Computed values

[HSE06 hybrid DFT] monoclinic ZrO2 (space group P21/c), Cl on O's site, charge +2, spin 1/2, on the O site with 3 Zr at a mean 2.09 Å, about C1 symmetry, nucleus: Zr with 6 O at 2.03 to 2.20 Å and 1 Cl at 2.48 Å, 4.2 Å from the atom with the most spin (remark: this charge is never the stable one): ⁹¹Zr quadrupole coupling constant CQ = -30.5 MHz, electric field gradient asymmetry parameter = 0.82, net unpaired spin inside the atomic Voronoi polyhedron = 0.000 electrons, d-projected spin magnetization within the atom's PAW sphere = -0.001 electrons